{"compound": "WMoTe4", "space_group": "Cm", "system": "under 1 GPa", "method": "PET-OMat-S+D3(BJ) (machine-learned potential)", "cell volume per atom [Å3/atom]": 23.9}
{"compound": "MgZn3O4", "space_group": "P3m1", "system": "-3.6% biaxial strain in the (0001) plane, other dimensions held", "method": "SevenNet-0 (machine-learned potential)", "strain energy per atom [meV per atom]": 31.85, "average of the two in-plane principal stresses (tension taken as positive) [GPa]": -12.30}
{"compound": "CsRbSnI6", "space_group": "P42/mmc", "method": "MACE-MPA-0 (machine-learned potential)", "formation energy [eV/atom]": -1.07}
{"compound": "CdHgZn2S4", "space_group": "P3m1", "system": "under 2 GPa", "method": "DFT (PBE)", "electron effective mass [m_e]": 0.11}